[HSE06-D3(BJ)//r²SCAN+rVV10] α-cristobalite SiO2(101) with 4.9 single silanols per nm², etch step (*CH2)(*O)2SiF + CH3F(g) → (*CH2)(*O)SiF2 + *OCH3 (CH3F breaking the Si-O back bond; CH2 in place of one of the site's O neighbours), 1.63 nm² cell: computed gap of the thin slab with its surface states (before the step) = 7.75 eV, highest occupied level of the slab (before the step, relative to vacuum) = -9.10 eV, lowest unoccupied level of the slab (before the step, relative to vacuum) = -1.35 eV, computed gap of the thin slab with its surface states (at the transition state) = 4.12 eV, computed gap of the thin slab with its surface states (with the products adsorbed) = 7.26 eV
[r²SCAN+rVV10 on rev-vdW-DF2 geometries] adsorbate-free β-phase Mo₂N(001), ordered monolayer of the thiol C12H26S (R-SH → RS* + ½ H2, R = dodecyl), packing density 5.54 molecules/nm², 1 per supercell (remark: this kind of calculation missed its lab check; r2SCAN+rVV10's magnetism here may be an artefact; such changes were mostly too negative): change in work function on coating = -0.58 eV
[ωB97M-V//ωB97X-D3(BJ)] abstraction reaction MoI₄ + CH₃ → MoI₃ + CH₃I in the gas phase (remark: this method missed its lab check on transition metals' reaction enthalpies): reaction enthalpy at 298 K = -37.9 kJ/mol, Gibbs energy of reaction at 100 °C and 1 bar = -47.1 kJ/mol, Gibbs energy of reaction at 200 °C and 1 bar = -49.9 kJ/mol, Gibbs energy of reaction at 300 °C and 1 bar = -52.5 kJ/mol, Gibbs energy of reaction at 400 °C and 1 bar = -55.0 kJ/mol
[HSE06 hybrid DFT] zinc substituting for aluminum near the interface of amorphous Al₂O₃ on amorphous In₃GaZn₂O₈, within a-Al₂O₃, 0.7 Å beyond interface 2, first shell of 5 O (remark: one site in one model; this method missed its lab check): isotropic O-17 hyperfine coupling of the atom with the most spin (charge state 0) = -26.0 MHz
[DFT (PBEsol)] rhodium aluminide (space group Pm3̄m), randomly distributed substitutional Si on Al sites, defect-to-lattice-site ratio 11.8:100, corresponding to 24% of the aluminum positions (remark: a cell changed shape, which a film might not allow): density = 8.28 g/cm³, volume change from the perfect crystal with as many sites (uncertain by 0.5 points or more) = -0.5 %
[HSE06 hybrid DFT] 3C-carborundum (space group F4̄3m), vanadium-on-Si substitution, lowest-energy configuration for each charge state (remark: not checked against measurements): isotropic principal value of the elastic dipole (positive if it expands the crystal) (charge -1, Fermi level at the valence band top) = 9.1 eV
[PBEsol ΔSCF on r²SCAN+rVV10 geometries] hydroxylated (0001) surface of hexagonal La₂O₃ with 10.0 OH groups per nm², C atom (in C2H6In; bonded to 3 H and In; one of 2 alike) of the adsorbed product of the step O-H* + InMe3 → O-InMe2* + CH4, adsorbed at a surface density of 0.83 × 10¹⁴ per cm² (remark: not checked against measurements; one of several forms of this termination; the surface is metastable, as it has a lower form; the product may have lower forms; a little less sure, as it converged slowly): core-level C 1s binding-energy shift (relative to C bonded to 3 H and In in gaseous InMe3) = -1.42 eV
[r²SCAN on HSE06 geometries] gallium monophosphide, Si_Ga–Si_Ga center, charge +1, spin 1/2, about C2v symmetry, nucleus: Ga with 4 P at 2.34 to 2.37 Å, 3.86 Å from the atom with the most spin, mean of 2 alike: net spin on the atom (in its Voronoi cell) = 0.043 electrons
[r2SCAN meta-GGA] CaNiIn₄ (space group Cmcm) (remark: not checked against measurements): squared Drude plasma energy (along a) = 36.0 eV², squared Drude plasma energy (along b) = 17.8 eV², squared Drude plasma energy (along c) = 24.5 eV²
[DD-PBE0 on HSE06 geometries] MgO (space group Fm-3m), Na on Mg's site next to Ti on Mg's site, charge 0, spin 1/2, about Cs symmetry, nucleus: Mg with 6 O at 2.08 to 2.13 Å, 2.98 Å from the atom with the most spin, mean of 2 alike: quadrupole coupling eQVzz/h of ²⁵Mg = -1.69 MHz, net spin on the atom (in its Voronoi cell) = 0.002 electrons
[rev-vdW-DF2] clean Pt(111), ordered monolayer of the amine C4H11N (R-NH2 → RNH2*, R = butyl) (remark: this kind of calculation missed its lab check): packing density with the lowest energy per molecule (out of 3.75, 4.28 and 5) = 3.75 molecules/nm²
[DFT (PBEsol)] clean Ag(111), band of the umbrella of CH3 bonded to N (mixed with the antisymmetric deformation of CH3 bonded to Si; 2 modes per cell) at the reacting site after the step SiMe3(NMe2) → SiMe3* + NMe2*, slab model with a cell area of 1.2 nm² (remark: such values missed their lab check in r2SCAN+rVV10; the product may have lower forms): harmonic wavenumber (intensity-weighted mean) = 1366 cm-1